Computed values

rev-vdW-DF2 predicts that VPt3Zn2 (P4/mmm) has a density of states within about 0.2 eV of the Fermi level of 0.533 states/eV per atom. vdW-DF2 predicts that NiBi2 (C2/m) (+1.6% uniaxial strain along [001]) has a calculated band gap of 0.00 eV. GGA-PBEsol gives Be2AsN3 (Cmc21) a bulk modulus of 198 GPa. GGA-PBEsol predicts that RaSr2Se3 (P-3m1) (+2% biaxial strain in the (11-20) plane) (remark: without LO-TO splitting) has a highest zone-center phonon frequency of 173 cm-1.